Computed values

Ag5Sn (space group P-62m), -2% biaxial strain in the (0001) plane | HSE06 (remark: doubtful) | ΔE vs. the undeformed cell: 8.156 meV atom⁻¹
CsLi₂VO₄ (space group I-42m) | r2SCAN (remark: doubtful) | harmonic average of the effective mass of holes over crystal directions: 1.442 m_0